First-principles data

HF-induced splitting of Si(GeH3)(SiH3)(OH)-GeH3 (SiGe model cluster) at its Si–Ge bond under aqueous conditions, associative pathway, 3 additional explicit waters, etchant concentration 1 mol/L / ωB97M-V/SMD//B3LYP-D4 (remark: this method missed its lab check; the change with temperature is unreliable; ωB97M-V's barriers for Ge and SiGe are far above those from measured etch rates) / Δ‡G at 80 °C (greatest increase from the reactants or any preceding local minimum) 82.0 kJ mol⁻¹ / log10 k (Eyring, per bond, k in s⁻¹, 80 °C, 1 M etchant) 0.7
aqueous oxidation of the Si-Si bond of Si(SiH3)3-SiH3 (a silicon cluster model) by H2O2 with F⁻, 3 additional explicit water molecules, 1 M preassociated etchant, stepwise oxidation / ωB97M-V/SMD//B3LYP-D4 (remark: this method missed its lab check; the change with temperature is unreliable) / Δ‡G at 80 °C (greatest increase from the reactants or any preceding local minimum) 94.7 kJ mol⁻¹ / log10 of the pseudo-first-order Eyring rate constant per bond in s⁻¹ at 80 °C and 1 mol/L preassociated etchant -1.1
the aqueous cleavage of the Al-N bond of AlCl2(H2O)-NH2 (a cluster model of AlN) by acid hydrolysis with H3O⁺, 3 further explicit waters, etchant at 1 mol/L, hydrolysis / ωB97M-V/SMD//B3LYP-D4 (remark: this method missed its lab check; the change with temperature is unreliable; the metal has fewer neighbors than in many solids, so may react far more easily than its film; the metal may hold too few waters; ωB97M-V's barriers on metals are below measured ones) / Δ‡G at 80 °C (greatest increase from the reactants or any preceding local minimum) 59.3 kJ mol⁻¹ / log10 k (Eyring, per bond, k in s⁻¹, 80 °C, 1 M etchant) 4.1 / Δ‡G at 160 °C (greatest increase from the reactants or any preceding local minimum) 62.5 kJ mol⁻¹ / log10 k (Eyring, per bond, k in s⁻¹, 160 °C, 1 M etchant) 5.4
bond-cleaving attack of HF, accompanied by HCl, on the Si–N bond of the Si3N4 cluster model Si(NHSiH3)(NH2)2-NHSiH3 in water, reactants plus 3 explicit H2O, preformed etchant complex conc. 1 M, associative mechanism / ωB97M-V/SMD//B3LYP-D4 (remark: this method missed its lab check; the change with temperature is unreliable; probably overstates the barrier, as another protonated group would leave first; ωB97M-V's Si-N barriers are far below those from measured etch rates) / Δ‡G at 80 °C (greatest increase from the reactants or any preceding local minimum) 59.3 kJ mol⁻¹ / log10 of the pseudo-first-order Eyring rate constant per bond in s⁻¹ at 80 °C and 1 mol/L preassociated etchant 4.1